Crystal, Space group, System, Functional, Remark, Result
reaction Ru(C6H6)(tmm)* → Ru(CH2C(CH)CH2)(C6H6)* + H* on Ru(0001) precovered with 7.5 NH per nm², -, "1.59 nm² cell, tmm: trimethylenemethane", harmonic transition-state theory on optB88-vdW//rev-vdW-DF2, "the same calculation in rev-vdW-DF2 missed its lab check on clean surfaces' barriers; the layer has a lower arrangement that the search missed; may be too fast, as any rise to the separated fragments isn't counted", base-10 logarithm of the forward reaction rate constant in s⁻¹ at 200 °C 6.1; base-10 logarithm of the forward reaction rate constant in s⁻¹ at 300 °C 7.2; base-10 logarithm of the forward reaction rate constant in s⁻¹ at 400 °C 8.0
amorphous In-Ga oxide (In:Ga = 1:5), -, "H atom (of a hydroxyl; nearest O at 1.018 and 1.58 Å; its O has Ga at 1.89 Å (which has 4 O), Ga at 1.90 Å (4 O)) at interstitial H (charge +1; as a hydroxyl; nearest metals Ga at 2.3 Å, Ga at 2.5 Å, Ga at 2.6 Å, Ga at 3.0 Å and Ga at 3.2 Å)", r2SCAN, "such values missed their lab check, which had only other elements; a learned potential made the glass", ²H NMR quadrupolar coupling parameter C_Q 0.157 MHz; electric field gradient asymmetry parameter 0.17
Ru2Al3, I4/mmm, interstitial C next to a vacancy of Ru, LAK + defect scattering theory, "not checked against measurements; only metastable, as the same atoms are lower as a pair", isotropic average of the dilute-limit defect resistivity per at.% 73.3 μΩ cm per at.%
interstitial H near the interface of amorphous La2O3 on amorphous HfO2, -, "1.2 Å into the amorphous La2O3 from interface 1, bonded to 1 O at charge +1, bonded to 3 La at charge -1", HSE06, one site in one model; includes a wider rearrangement of the stack; not converged with the cell's size; this method missed its lab check; includes rebonding, configuration coordinate displacement ΔQ for the +1/-1 transition 27.0 amu^½ Å